compound, system, theory, remark, "infrared intensity (per cell, field normal to the surface) [km/mol]"
OH-terminated α-cristobalite SiO2(101) with 4.9 single Si-OH groups per nm², "band of the bend of OH bonded to Hf and O (the higher in wavenumber of 2 such; one mode per cell) at the reacting site after the step O-HfCl3* + H2O2 → O-HfCl2(OOH)* + HCl (earlier: HfCl4 binds at O-H and loses Cl as HCl), 1.6 nm² cell", GGA-PBEsol, not checked against measurements; the product may have lower forms, 6.1